compound	space group	system	method	theoretical band gap E$_{g}$ [eV]
InGaAsBi	Pmm2, #25	biaxial ε$_{∥}$ = -1.2%, (100) plane	DFT-PBE	0.00
GeSi$_{3}$O$_{8}$	C2/m, #12	biaxial ε$_{∥}$ = +1%, (001) plane	SCAN	4.40